DFT results

Q: What does r²SCAN+rVV10 give for the reaction In-O-H* + SiMe3(NMe2) → In-O-SiMe3* + HNMe2 (next cycle's ligand exchange; following O-H* + InMe3 → O-InMe2* + CH4 and then O-InMe2* + H2O → O-InMe(OH)* + CH4 and then O-InMe(OH)* + H2O → O-In(OH)2* + CH4; the grafted In is bonded to one O and one OH of the surface) on (101) face of α-cristobalite (SiO2) bearing 4.9 single silanols (≡Si–OH) per square nanometre (simulation cell of area 1.63 nm²) (remark: the starting surface has a lower form)?
A: The d_Si–O (newly formed bond, final state) is 1.66 Å and the d_H–O (newly formed bond, final state) is 0.97 Å.

Q: What does r²SCAN+rVV10 give for the etch step (*N)2(*NH)Si(OH) + H2O(g) + NH3(g) → (*N)2Si(OH)2···*NH2 + NH3(g) (H2O adding across the Si-N back bond (to *NH), with NH3 as the proton's relay) on β-Si3N4(0001) with 6.0 NH2 and 6.0 NH per nm² (1.50 nm² cell)?
A: The bond length d_Si–O in the product for the bond formed in the reaction is 1.76 Å and the bond length d_N–H in the product for the bond formed in the reaction is 1.03 Å.